DFT-PBEsol gives perovskite SrTiO3 with 1 Ba for Sr in 4 formula units ((001) film clamped to the lattice of SrMoO3, space group Pmm2, pseudocubic axes a ≤ b, single domain at 0 K and fixed strain) (remark: the same calculation in r2SCAN+rVV10 missed its lab check; for one orientation of the dopants; the cell is polar, so this may be a frozen ferroelectric's response; its symmetry isn't settled; omits the quantum motion that keeps real SrTiO3 non-polar) a mean static permittivity of 153, a static permittivity normal to the film of 291, a static permittivity along a of 83.5, a static permittivity along b of 83.5 and a static permittivity along c of 291.